DFT results

PET-MAD-S 1.6 (machine-learned potential) run on In2AlSbAs2 (space group P3m1) finished: bulk modulus = 55 GPa